DFT (PBEsol) predicts that hexagonal ZrTaSi (P6̄2m, No. 189) has a N(E) within ~0.2 eV of E_F of 0.933 states/eV per atom.

PBEsol+SOC predicts that rhombohedral Sc₄PtCo₂Ga (R3̄m, No. 166) has a N(E) within ~0.2 eV of E_F of 0.496 states/eV per atom, a largest single-site spin moment (m_max) of 0.977 μ_B and a largest magnitude of the atomic orbital moment μ_L of 0.051 μ_B.

DFT (PBEsol) predicts that PtZn2Sn (P63/mmc) (on the lattice of PtZn2Ge) (remark: doubtful: the k-mesh, or the interpolation on it, may be too coarse) has a N(E) within ~0.2 eV of E_F of 0.210 states/eV per atom.

r2SCAN+rVV10 predicts that Hf2ReS3Se3 (Cm) has a N(E) within ~0.2 eV of E_F of 0.170 states/eV per atom.

DFT (PBEsol) predicts that B20 nickel monosilicide has a N(E) within ~0.2 eV of E_F of 0.332 states/eV per atom.

DFT (PBEsol) gives V4FeO4 (I4/m) a N(E) within ~0.2 eV of E_F of 0.501 states/eV per atom, a spin polarization near the Fermi level of -2.80 % and a largest single-site spin moment (m_max) of 1.692 μ_B.

r2SCAN meta-GGA predicts that rhombohedral TiHgS₂ (R3̄m, No. 166) has a N(E) within ~0.2 eV of E_F of 0.224 states/eV per atom and an average v_F of 2.675 10⁵ m/s.

HSE06 hybrid DFT gives monoclinic MoAs₂ (molybdenum diarsenide) (C2/m, No. 12) ((010) plane strained biaxially by +1%) a N(E) within ~0.2 eV of E_F of 0.185 states/eV per atom.

optPBE-vdW predicts that tetragonal FeCoNi₂ (I4/mmm, No. 139) ((001) plane strained biaxially by +1.2%) has a N(E) within ~0.2 eV of E_F of 0.697 states/eV per atom, an average v_F of 3.273 10⁵ m/s, a spin polarization near the Fermi level of -55.67 %, a largest single-site spin moment (m_max) of 2.739 μ_B, an elastic strain energy of 2.902 meV/atom and a direction-averaged in-plane stress σ_ip (positive for tension) of 3.323 GPa.

DFT (PBEsol) gives rhombohedral Sn₂GeSi (R3̄m, No. 166) ((112̄0) plane strained biaxially by +1.2%) a N(E) within ~0.2 eV of E_F of 0.160 states/eV per atom and a direction-averaged in-plane stress σ_ip (positive for tension) of 1.254 GPa.

OFR2 predicts that rhombohedral InGeP (R3m, No. 160) has a N(E) within ~0.2 eV of E_F of 0.295 states/eV per atom, an average v_F of 8.255 10⁵ m/s and an energy per atom referenced to the P63mc structure of 9.15 meV/atom.

TPSS predicts that HfMnCoRh (F-43m) has a N(E) within ~0.2 eV of E_F of 0.402 states/eV per atom, an average v_F of 3.754 10⁵ m/s, a spin polarization near the Fermi level of 57.56 % and a largest single-site spin moment (m_max) of 3.604 μ_B.

r2SCAN meta-GGA predicts that CaPtSb2 (P4/nmm) has a N(E) within ~0.2 eV of E_F of 0.396 states/eV per atom.

r2SCAN meta-GGA gives cubic RhNi₇ (Fm3̄m, No. 225) a N(E) within ~0.2 eV of E_F of 1.196 states/eV per atom, a spin polarization near the Fermi level of -73.95 % and a largest single-site spin moment (m_max) of 0.932 μ_B.

rev-vdW-DF2+SOC gives FeCoSi (P63/mmc) a N(E) within ~0.2 eV of E_F of 1.056 states/eV per atom, a largest single-site spin moment (m_max) of 1.970 μ_B and a largest magnitude of the atomic orbital moment μ_L of 0.063 μ_B.

r2SCAN+SOC gives tetragonal Ta₈Ge (I4/mmm, No. 139) (using the Ta₈In cell parameters) a N(E) within ~0.2 eV of E_F of 0.928 states/eV per atom.